DFT results

Compound	Symmetry	Case	Theory	D(E) averaged from about 0.4 eV below to about 0.4 eV above EF [states/eV per atom]
P2S3SbY6	P-1	Se replacing S (site 2 of 2), on 1 of 9 sublattice sites	WC	0.327
CNSc4Se2	P2/m	-	r2SCAN-L	0.294